DFT results

Compound; Symmetry; Theory; Result; measured
HfNiAl; P-62m; r²SCAN; "crystal density 9.48 g/cm3; decomposition energy (negative if stable) -66 meV/atom; cohesive energy 5.54 eV atom⁻¹; total DOS at the Fermi energy 0.33 per eV per atom"; -
Ba₂SiO₄ (barium orthosilicate); Pnma; r²SCAN; "crystal density 4.65 g/cm3; decomposition energy (negative if stable) 104 meV/atom; cohesive energy 6.03 eV atom⁻¹"; density = 5.4 g/cm³
CaGeSe₂; P4/mmm; r2SCAN+rVV10; "crystal density 4.68 g/cm3; cohesive energy 4.14 eV atom⁻¹"; -
Hf₄Zr₆Ga₃Sb₃; P6̄2m; PBEsol; "crystal density 9.31 g/cm3; decomposition energy (negative if stable) 38 meV/atom; total DOS at the Fermi energy 0.49 per eV per atom"; -
rock-salt NbC; Fm-3m; r²SCAN; "crystal density 7.74 g/cm3; decomposition energy (negative if stable) 7 meV/atom; cohesive energy 7.66 eV atom⁻¹; total DOS at the Fermi energy 0.35 per eV per atom"; density = 7.78 g/cm³ (theoretical density), cohesive energy = 8.16 eV per atom (NaCl type)
CaReB4; Pbam; r²SCAN; "crystal density 7.24 g/cm3; decomposition energy (negative if stable) -18 meV/atom; cohesive energy 6.18 eV atom⁻¹"; -
Cu2HgSiS4; Pmn21; r2SCAN+rVV10; "crystal density 5.31 g/cm3; decomposition energy (negative if stable) -5 meV/atom; cohesive energy 3.75 eV atom⁻¹"; density = 5.218 g/cm³ (wurtz-stannite, 300 K, X-ray)
Mn5Si3-type Zr5Si3; P63/mcm; r²SCAN; "crystal density 5.81 g/cm3; decomposition energy (negative if stable) 22 meV/atom; cohesive energy 6.17 eV atom⁻¹; total DOS at the Fermi energy 0.37 per eV per atom"; density = 6.04 g/cm³ (X-ray)